K₂AuSb in Cmcm, No. 63, Ge at the Sb position, 1 out of 8 by PBEsol → net spin moment of the cell 1 μB, largest spin moment on one atom 0.188 μB
Heusler Co2MnGa in Fm-3m, Lu substituting for Mn, 1 in 8 by r²SCAN → density of states within about 0.4 eV of the Fermi level 0.812 states/eV per atom, spin polarisation near the Fermi level 5.45 %, net spin moment of the cell 31.17 μB, largest spin moment on one atom 3.063 μB
InGa6Sb7 in P1, neutral Sb vacancy (site 5 of 7), 28-atom cell, from the pure elements by r²SCAN (remark: doubtful: a label or description may not fit the structure that was computed) → formation energy 3.1 eV
TiIr₅ in Cmmm, No. 65 by HISS → density of states within about 0.2 eV of the Fermi level 0.554 states/eV per atom
WCrFeAl in F4̄3m, No. 216, neutral Fe-on-Cr antisite defect, 32-atom supercell by OFR2 (remark: doubtful) → density of states within about 0.4 eV of the Fermi level 0.756 states/eV per atom, spin polarisation near the Fermi level -57.92 %, net spin moment of the cell 5.987 μB, largest spin moment on one atom 0.823 μB
Ga₂Al₄N₃As₃ in P3m1, No. 156, Hg at the Al position (next to 4 As), 1 out of 12 by vdW-DF3-opt1 → density of states within about 0.4 eV of the Fermi level 0.137 states/eV per atom
(101̄0) NbAu₂ surface in P6/mmm, No. 191, film thickness 12.0 Å by r²SCAN → work function 5.3 eV
TiNbFe₄ in F4̄3m, No. 216, Os at the Fe position, 1 out of 16 by PET-OMat-S (machine-learned potential) → substitution energy 0.0 eV
Mg₅Rh₆Cu in Immm, No. 71 by HSE06 → density of states within about 0.4 eV of the Fermi level 0.464 states/eV per atom
MgIn₂CuAl₃Ge₂ in Amm2, No. 38 by HSE06 → formation energy 0.0 eV per atom
Ir2CuO6 in P42/mnm, S substituting for O (site 1 of 2), 1 in 24 by vdW-DF3-opt1 → density of states within about 0.4 eV of the Fermi level 0.663 states/eV per atom
(010) In₂B₂PAs₃ surface in Cm, No. 8, film thickness 9.3 Å by HSE12s → electron affinity 3.8 eV